Q: What does revPBE give for InCuO [Aem2]?
A: The DOS within ~0.4 eV of E_F is 0.192 states/eV per atom.

Task: estimate the SevenNet-0+D3(BJ) (machine-learned potential) result for ZnSnO2 [Imma] (remark: without LO-TO splitting).
Answer: highest-frequency Γ mode without LO–TO splitting 501 cm^-1

Task: estimate the r2SCAN+D3(BJ)-ATM result for rock-salt ZnO [Fm-3m] ((001) plane strained biaxially by +0.5%).
Answer: energy relative to the unstrained structure 0.356 meV atom⁻¹ and mean in-plane stress σ_∥ (positive = tensile) 1.156 GPa

Task: estimate the rev-vdW-DF2 result for GeZnO2 [P4mm] (remark: without LO-TO splitting).
Answer: highest-frequency Γ mode without LO–TO splitting 561 cm^-1